DFT results

r2SCAN+rVV10 predicts that a HfZrO4(110) [P-1] [baddeleyite (110)]/Ca4As2O(101) [I4/mmm] junction has an ideal work of separation (W_sep) of 1.72 J m⁻², a shortest interfacial contact distance of 1.98 Å and an interfacial dipole energy of 1.07 eV. r2SCAN+rVV10 gives an Al(110) [Fm-3m]/W2C(010) [Pbcn] junction, fit 2 an ideal work of separation (W_sep) of 3.94 J m⁻², a shortest interfacial contact distance of 2.01 Å and a ΔΦ (Al relative to W2C) of -0.664 eV. r2SCAN+rVV10 predicts that a Cs2PtC2(10-10) [P-3m1]/SnO2(100) [P42/mnm] junction has an ideal work of separation (W_sep) of 0.550 J m⁻², a shortest interfacial contact distance of 2.94 Å and an interfacial dipole energy of -3.55 eV. r2SCAN+rVV10 predicts that a NiS(02-21) [R3m]/ZrO2(001) [P42/nmc] junction (remark: this method failed a lab check: work of separation) has an ideal work of separation (W_sep) of 1.01 J m⁻².